At the hybrid DFT (HSE06) level, the Cd3 S1 Se1 Te1 (010) surface [Cc] (7.5 Å film) shows an electron affinity of 3.89 eV. At the DFT (LDA) level, the (010) surface of ZnSnAsSb [Cc] (12.9 Å film) shows an electron affinity of 4.52 eV. At the DFT (r2SCAN) level, the Cd2 Se3 Zn1 (10-10) surface [P31m] (12.6 Å film) shows an electron affinity of 4.17 eV. At the hybrid DFT (HSE06) level, the (100) surface of MgBeSn2As4 [I-4] (11.6 Å film) shows an electron affinity of 3.69 eV. According to WC, the (100) surface of In5Cl3I2 [C2/m] (6.3 Å film) has an electron affinity of 2.80 eV. According to DFT (PBEsol), the ordered In$_{0.2}$Ga$_{0.2}$Al$_{0.6}$P (11-20) surface [R3m] (3.9 Å film) has an electron affinity of 3.82 eV. At the DFT (PBEsol) level, the (010) surface of Rb2AgCl7 [C2/m] (10.3 Å film) shows an electron affinity of 6.04 eV. At the rVV10 level, a sheet of NpSeO5 [P21/m] (2 layers) (remark: doubtful: the run may have ended in a false, metastable or unconverged electronic or spin state) shows an electron affinity of 5.81 eV. According to hybrid DFT (HSE06), the Ba1 F1 La1 S2 (100) surface [P4/nmm] (4.2 Å film) has an electron affinity of 2.88 eV. At the r²SCAN+rVV10 level, a 2D sheet of O8 P2 W1 shows an electron affinity of 8.08 eV. According to HISS, a neutral Te vacancy (V$_\text{Te}$) (site 7 of 9) in a sheet of Bi3 In1 Sb2 Te9 (30-atom cell) has an electron affinity of 4.44 eV. At the hybrid DFT (HSE06) level, the (001) surface of Sr2Sn [Pnma] (10.0 Å film) shows an electron affinity of 2.21 eV. At the HISS level, the calcium orthosilicate (001) surface [C2/c] (8.9 Å film) shows an electron affinity of 1.94 eV. At the DFT (r2SCAN) level, the ordered Sn$_{0.4}$Ge$_{0.6}$Te (010) surface [Cm] (8.5 Å film) shows an electron affinity of 3.97 eV. According to r²SCAN+rVV10, a sheet of BiInSb2Te6 [Pm] (1 layer) (remark: doubtful) has an electron affinity of 4.82 eV. At the r²SCAN+D3(BJ)-ATM level, the Rb1 Sc1 Te2 (11-20) surface [R-3m] (10.6 Å film) shows an electron affinity of 3.06 eV. At the hybrid DFT (HSE06) level, the ordered CdSn$_{0.5}$Ge$_{0.5}$P$_{2}$ (100) surface [I-4] (14.5 Å film) shows an electron affinity of 3.81 eV. According to PBEsol+D3, the lithium cyanide (110) surface [Pnma] (10.1 Å film) has an electron affinity of 1.97 eV. According to r²SCAN+SOC, the (010) surface of Ba2InPbP [P21/m] (9.5 Å film) has an electron affinity of 3.08 eV. According to HSE06+D3, a 2D sheet of Bi1 Br6 Rh1 [C2] (2 layers) has an electron affinity of 4.51 eV. At the DFT (r2SCAN) level, the (11-20) surface of Rb3OI [P63/mmc] (15.4 Å film) shows an electron affinity of 0.78 eV. At the BEEF-vdW level, the ordered In$_{0.6}$Ga$_{0.4}$As$_{0.6}$Sb$_{0.4}$ (010) surface [Imm2] (8.7 Å film) shows an electron affinity of 4.34 eV. At the hybrid DFT (HSE06) level, the (101) surface of HfGeO4 [I41/a] (8.8 Å film) shows an electron affinity of 2.21 eV. At the rev-vdW-DF2 level, the Al3 As5 B2 (11-20) surface [R3m] (7.5 Å film) shows an electron affinity of 4.24 eV.